Calculated properties

We ran DFT-PBEsol on a lanthanum vanadium trioxide(100) slab (No. 62) (thickness t = 5.5 Å) (remark: not the ground state) and found that its D(E) averaged from about 0.2 eV below to about 0.2 eV above E_F is 0.380 states/eV per atom, its spin polarization around the Fermi energy is 88.94 % and its highest spin magnetic moment among all atomic sites is 1.359 μB.